Simulation summary

| Formula | Space group | System | Theory | Result |
|---|---|---|---|---|
| In4P3As | Cm | (0 1 0)-oriented surface, 6.3 Å film | PBEsol | E_vac − E_CBM 4.30 eV |
| Mg5Se2Te3 | C2/m | (1 0 0)-oriented surface, 9.2 Å film | r2SCAN | mean nearest-neighbor separation 2.713 Å; film thickness t from the outermost nuclear positions 10.11 Å; minimum interatomic distance 2.547 Å |
| VNbTa2O10 | Pm | - | PET-OMat-S (machine-learned potential) | mean atomic volume 13.8 Å³/atom |
| high-temperature BaGeO3 | - | (0 0 1)-oriented surface, 19.3 Å film | PBEsol | E_vac − E_CBM 1.88 eV |
| Ga2Co | P4/mmm | - | r2SCAN | average DOS within approximately ±0.2 eV of the Fermi level 0.362 states/eV per atom; Fermi velocity averaged over the Fermi surface 6.061 10⁵ m/s |
| Cs5Ca2As3 | I4/mmm | - | PET-MAD-S 1.6+D3(BJ) (machine-learned potential) | bulk modulus K 22 GPa |
| InScYN3 | P2/m | - | PBEsol | bulk modulus K 184 GPa |
| ZnSiSb2 | R3m | (11-20)-oriented surface, 6.4 Å film | PBEsol | average DOS within approximately ±0.2 eV of the Fermi level 0.556 states/eV per atom |
| Ti2CaBaO6 | Pmm2 | Sr_Ca center, 1 in 4 | PBE | lattice parameter a 3.903 Å; unit-cell edge length b 7.815 Å; c lattice constant 4.275 Å; average distance from the impurity site to the 4 nearest atoms 2.622 Å; ΔV/V (per-atom volumes) -0.768 % |
| Ge | Ia-3 | (1 1 0)-oriented surface, 9.8 Å film, hydrogen-capped | rSCAN | E_vac − E_VBM 4.46 eV |
| Sn2Au2CuAg | Immm | (1 0 0)-oriented surface, 4.1 Å film | PET-MAD-S 1.6 (machine-learned potential) | surface formation energy 0.70 J/m^2 |
| spinel Ga2ZnO4 | - | neutral V_Ga center, 28-atom cell, from the pure elements | SevenNet-0 (machine-learned potential) | ΔE_f 8.82 eV |